{"formula": "Zr2PdGe2", "sg": "P4/mbm, No. 127", "case": "neutral interstitial B atom (B_i), 30-atom cell, from the pure elements", "xc": "PBEsol", "formation enthalpy [eV]": -0.09}
{"formula": "Sr2CeIrO6", "sg": "P21/c, No. 14", "case": "neutral vacancy on the Ce sublattice (V_Ce), 40-atom cell, from the pure elements", "xc": "SevenNet-0 (machine-learned potential)", "formation enthalpy [eV]": 7.99}
{"formula": "BeCd2HgTe4", "sg": "Pmm2, No. 25", "case": "neutral antisite Hg on the Te sublattice (Hg_Te) (next to 2 Cd and 2 Hg), 32-atom cell, from the pure elements", "xc": "SCAN+rVV10", "remark": "doubtful: it includes the strain energy of another functional's geometry", "formation enthalpy [eV]": 1.61}
{"formula": "MnRuCoGa", "sg": "F-43m", "case": "neutral Ru-on-Co antisite, 32-atom cell, from the pure elements", "xc": "r²SCAN+rVV10", "remark": "doubtful", "formation enthalpy [eV]": -0.49}
{"formula": "TiMoPd6", "sg": "Pmm2", "case": "neutral Pd vacancy (site 3 of 4), 32-atom cell, from the pure elements", "xc": "r²SCAN+SOC", "remark": "doubtful: it includes the strain energy of another functional's geometry", "formation enthalpy [eV]": 1.91}
{"formula": "Sr2MgGa3Sn4", "sg": "P-4m2, No. 115", "case": "neutral antisite Mg on the Sr sublattice (Mg_Sr), 30-atom cell, from the pure elements", "xc": "r²SCAN+SOC", "remark": "doubtful: it includes the strain energy of another functional's geometry", "formation enthalpy [eV]": 2.54}
{"formula": "In2Ga4PAs5", "sg": "Cm", "case": "neutral As vacancy (site 3 of 5), 36-atom cell, from the pure elements", "xc": "r²SCAN+D3(BJ)-ATM", "formation enthalpy [eV]": 3.92}
{"formula": "Mn2Ni3Ge", "sg": "R-3m", "case": "neutral Ni-on-Ge antisite, 24-atom cell, from the pure elements", "xc": "PET-OMat-S (machine-learned potential)", "formation enthalpy [eV]": 0.68}